Simulation summary

underdense amorphous InGaZnO₄ of density 5.24 g/cm³, O atom (bonded to 1 In and 2 Ga; to 2 In and 2 Ga without the defect; 3.88 Å from the defect) at interstitial H (charge -1; as a hydroxyl; nearest metals In at 2.5 Å, In at 2.7 Å, Zn at 2.8 Å, In at 2.8 Å and In at 3.1 Å)
functional: r²SCAN
remark: such values missed their lab check; a learned potential made the glass; metals trap two of the electrons, and in HSE06 such forms are almost never as stable as charge +1; includes a lasting rearrangement of the glass
¹⁷O quadrupolar coupling constant C_Q: 5.65 MHz
asymmetry η_Q of the quadrupole coupling tensor: 0.84